[r²SCAN] CuGaO3SSr2 (P4/nmm): cell volume per atom = 15 A^3/atom
[r²SCAN] F6IrY (R-3): mean Bader atomic volume of yttrium = 12.6 Å^3, mean Bader atomic volume of iridium = 14.0 Å^3, mean Bader atomic volume of fluorine = 15.4 Å^3
[r²SCAN] YRh4ZnIn2 (P4/mmm): cell volume per atom = 16 A^3/atom
[r2SCAN+rVV10] SbTe8V4 (F-43m): Drude plasma energy ħΩ_p = 1.88 eV, root mean square (RMS) electron velocity on the Fermi surface = 2.74 ×10⁵ m/s, bulk resistivity × electron mean free path = 62.0 ×10⁻¹⁶ Ω m², degree of transport spin polarisation = -38 %
[r²SCAN] Fe2NiTa (P4/mmm): Fermi-level DOS projected onto Ta 5d orbitals (per eV per Ta atom) = 0.27, Fermi-level DOS projected onto Fe 3d orbitals (per eV per Fe atom) = 0.60, Fermi-level DOS projected onto Ni 3d orbitals (per eV per Ni atom) = 0.31
[r²SCAN] Fe5Mn (Cmmm): intensity reflection coefficient at 450 nm = 46 %, intensity reflection coefficient at 550 nm = 48 %, intensity reflection coefficient at 633 nm = 49 %, intensity reflection coefficient at 650 nm = 49 %
[r²SCAN] Sc2PdSi3 (Cm): mean Bader atomic volume of scandium = 11.0 Å^3, mean Bader atomic volume of palladium = 20.6 Å^3, mean Bader atomic volume of silicon = 18.3 Å^3
[r²SCAN] Al2Fe2HfIr2Zr (P-4m2): elastic stiffness constant C11 = 376 GPa, elastic stiffness constant C12 = 123 GPa, elastic stiffness constant C13 = 133 GPa, elastic stiffness constant C33 = 366 GPa, elastic stiffness constant C44 = 126 GPa, elastic stiffness constant C66 = 117 GPa